compound; symmetry; method; calculated direct gap Eg,dir [eV]
La4N2S3; C2/c, no. 15; DFT (r2SCAN); 2.109